Simulation summary

Compound  Method  Energy of adsorption of oxygen at 1/4 ML surface coverage [eV]  Adsorption energy of oxygen on increasing the coverage from 1/4 to 1/2 ML [eV]  Differential O adsorption energy from 1/2 to 1 ML [eV]  Adsorption-induced work-function shift ΔΦ at θ = 1/4 ML [eV]  out-of-plane O vibration frequency at 1/4 monolayer [1/cm]
chemisorbed oxygen on Ru(0001)  r²SCAN (four layers)  -3.03  -2.39  -1.82  0.20  499